Calculated properties

## Σ53 (6-41)[11-2] symmetric tilt grain boundary in diamond-cubic Si
DFT-PBEsol results
remark: not checked against measurements; may depend on the cell's size
work of separation of the interface: 2.70 J/m^2

## gas-phase reaction [ZrCl4]2 → 2 ZrCl4
r²SCAN-D4//PBE0-D3(BJ) results
remark: not checked against measurements
enthalpy change of dissociation at 298 K: 35.3 kJ mol⁻¹